According to r2SCAN meta-GGA, Ru₅Si₂TaY₂ in P4/mbm has a real permittivity ε′ at 633 nm of 17 and an absorptive part ε2 of the complex permittivity for 633 nm light of 17. At the r2SCAN+rVV10 level, AsBaF in C2/m shows a real permittivity ε′ at 633 nm of 6.1 and an absorptive part ε2 of the complex permittivity for 633 nm light of 7.7. According to r2SCAN meta-GGA, Ti6ZnAs2 in P-62m has a real permittivity ε′ at 633 nm of -0.68 and an absorptive part ε2 of the complex permittivity for 633 nm light of 21. At the r2SCAN meta-GGA level, LaYAu in Amm2 shows a real permittivity ε′ at 633 nm of -5.7 and an absorptive part ε2 of the complex permittivity for 633 nm light of 19. At the r2SCAN meta-GGA level, AgPt₃Sc₄ in R-3m shows a real permittivity ε′ at 633 nm of -5.4 and an absorptive part ε2 of the complex permittivity for 633 nm light of 6.9. At the r2SCAN meta-GGA level, Ta3V8W in P3m1 shows a real permittivity ε′ at 633 nm of 7.2 and an absorptive part ε2 of the complex permittivity for 633 nm light of 39. At the r2SCAN meta-GGA level, Ga₃Ge₂Mg₃Zn in P-62m shows a real permittivity ε′ at 633 nm of -9.1 and an absorptive part ε2 of the complex permittivity for 633 nm light of 48. At the r2SCAN meta-GGA level, HfLa₃P₄ in Cmmm shows a real permittivity ε′ at 633 nm of 9.4 and an absorptive part ε2 of the complex permittivity for 633 nm light of 8.5. According to r2SCAN meta-GGA, Mo₆W in I4/mmm has a real permittivity ε′ at 633 nm of 3.9 and an absorptive part ε2 of the complex permittivity for 633 nm light of 31. At the r2SCAN meta-GGA level, V2C in Pbcn shows a real permittivity ε′ at 633 nm of 3.5 and an absorptive part ε2 of the complex permittivity for 633 nm light of 28. According to r2SCAN meta-GGA, Zr6AlSn in P-6m2 has a real permittivity ε′ at 633 nm of 0.43 and an absorptive part ε2 of the complex permittivity for 633 nm light of 23. According to r2SCAN meta-GGA, B₂IrRuSr in I-4m2 has a real permittivity ε′ at 633 nm of 8.0 and an absorptive part ε2 of the complex permittivity for 633 nm light of 8.1. At the r2SCAN meta-GGA level, ScZr2Zn in Cm shows a real permittivity ε′ at 633 nm of -0.86 and an absorptive part ε2 of the complex permittivity for 633 nm light of 22. At the r2SCAN meta-GGA level, CdCu₄Er in F-43m shows a real permittivity ε′ at 633 nm of -13 and an absorptive part ε2 of the complex permittivity for 633 nm light of 30. At the r2SCAN meta-GGA level, HfMoN in P4/nmm shows a real permittivity ε′ at 633 nm of 3.1 and an absorptive part ε2 of the complex permittivity for 633 nm light of 15. According to r2SCAN meta-GGA, AlGa₄In in C2/m has a real permittivity ε′ at 633 nm of -27 and an absorptive part ε2 of the complex permittivity for 633 nm light of 29.